Computed values

We ran PBE0-D3(BJ)//ωB97X-D3(BJ) on the gas-phase dissociative electron attachment e⁻ + BMe2(OtBu) → BMe(OtBu) + CH3⁻ (remark: not checked against measurements) and found that its thermochemical threshold energy at 0 K is 4.17 eV.

When the gas-phase dissociative electron attachment e⁻ + BCl2(OSiMe3) → BCl2⁻ + OSiMe3 is calculated with B2GP-PLYP-D3(BJ)//ωB97X-D3(BJ) (remark: not checked against measurements), the thermochemical threshold energy at 0 K is 5.31 eV.

When the gas-phase ion-pair formation e⁻ + BBr2(SH) → BBr(SH)⁺ + Br⁻ + e⁻ is calculated with r2SCAN-D4//ωB97X-D3(BJ) (remark: not checked against measurements), the thermochemical threshold energy at 0 K is 8.03 eV.

When the gas-phase dissociative electron attachment e⁻ + P(iPr)Cl2 → PCl2 + iPr⁻ is calculated with PBE0-D3(BJ)//ωB97X-D3(BJ) (remark: not checked against measurements), the thermochemical threshold energy at 0 K is 3.07 eV.

We ran B2GP-PLYP-D3(BJ)//ωB97X-D3(BJ) on the gas-phase ion-pair dissociation e⁻ + CrO3 → CrO2⁺ + O⁻ + e⁻ (remark: not checked against measurements) and found that its thermochemical threshold energy at 0 K is 13.17 eV.

We ran PBE0-D3(BJ)//ωB97X-D3(BJ) on the gas-phase dissociative electron attachment e⁻ + Ir(MeCp) → Ir + MeCp⁻ (remark: not checked against measurements; includes a large, rough spin-orbit shift) and found that its thermochemical threshold energy at 0 K is 1.30 eV.

We ran B2GP-PLYP-D3(BJ)//ωB97X-D3(BJ) on the gas-phase dissociative ionization e⁻ + AlCl2(PH3) → AlCl(PH3)⁺ + Cl + 2 e⁻ (remark: not checked against measurements) and found that its thermochemical threshold energy at 0 K is 10.89 eV.

When the electron-induced loss of a singly charged oxygen cation from gas-phase TeOCl2 leaving neutral TeCl2 and 2 free electrons is calculated with CCSD(T)//ωB97X-D3(BJ) (remark: not checked against measurements), the thermochemical threshold energy at 0 K is 17.27 eV.

When the electron-induced loss of a singly charged bromine cation from gas-phase SiClBr3 leaving neutral SiClBr2 and 2 free electrons is calculated with PBE0-D3(BJ)//ωB97X-D3(BJ) (remark: not checked against measurements), the thermochemical threshold energy at 0 K is 15.48 eV.

When the gas-phase dissociative ionization e⁻ + GaCl2(OMe) → GaCl(OMe) + Cl⁺ + 2 e⁻ is calculated with r2SCAN-D4//ωB97X-D3(BJ) (remark: not checked against measurements), the thermochemical threshold energy at 0 K is 17.16 eV.

We ran r2SCAN-D4//ωB97X-D3(BJ) on the gas-phase dissociative ionization e⁻ + Rh(MeCp)(C2H4) → Rh(MeCp) + C2H4⁺ + 2 e⁻ (remark: not checked against measurements) and found that its thermochemical threshold energy at 0 K is 12.33 eV.

When gas-phase CoCl2⁺ production via e⁻ + CoCl2(C2H4) → CoCl2⁺ + C2H4 + 2e⁻ is calculated with B2GP-PLYP-D3(BJ)//ωB97X-D3(BJ) (remark: not checked against measurements), the thermochemical threshold energy at 0 K is 11.16 eV.

We ran r2SCAN-D4//ωB97X-D3(BJ) on the gas-phase dissociative electron attachment e⁻ + AlMe3(CO) → AlMe2(CO)⁻ + CH3 (remark: not checked against measurements) and found that its thermochemical threshold energy at 0 K is 1.97 eV.

When the electron-induced loss of a singly charged fluorine cation from gas-phase IrFCl2 leaving neutral IrCl2 and 2 free electrons is calculated with r2SCAN-D4//ωB97X-D3(BJ) (remark: not checked against measurements), the thermochemical threshold energy at 0 K is 20.98 eV.

When the process e⁻ + BF(NH2)2 → BF(NH2) + NH2⁻ (dissociative attachment, gas phase) is calculated with B2GP-PLYP-D3(BJ)//ωB97X-D3(BJ) (remark: not checked against measurements), the thermochemical threshold energy at 0 K is 4.86 eV.

When the gas-phase ion-pair formation e⁻ + MoCl(PMe3) → MoCl⁻ + PMe3⁺ + e⁻ is calculated with PBE0-D3(BJ)//ωB97X-D3(BJ) (remark: not checked against measurements; a ground state's spin is unsure), the thermochemical threshold energy at 0 K is 8.19 eV.